Simulation summary

## SnGeTe3 (P-31m)
r2SCAN+rVV10 results
reflectance (450 nm): 40 %
reflectance (550 nm): 36 %
reflectance (633 nm): 39 %
reflectance (650 nm): 38 %

## tetragonal Ga<sub>4</sub>V<sub>2</sub>Y (I4/mmm)
r²SCAN results
field gradient Vzz (Ga): -5.90 ×10²¹ V/m²
field gradient's asymmetry (Ga): 0.02
quadrupole coupling size (Ga): 24.4 MHz
highest NQR line (Ga): 12.2 MHz

## orthorhombic Au<sub>3</sub>Ga<sub>8</sub>Mg<sub>3</sub> (Immm)
r²SCAN results
permittivity at 633 nm (ε1): -14
permittivity at 633 nm (ε2): 37

## TbNiIn2 (Cmcm)
r²SCAN results
field gradient Vzz (Ni): 2.88 ×10²¹ V/m²
field gradient's asymmetry (Ni): 0.58
quadrupole coupling size (Ni): 11.3 MHz
highest NQR line (Ni): 5.94 MHz
field gradient Vzz (In): 9.15 ×10²¹ V/m²
field gradient's asymmetry (In): 0.06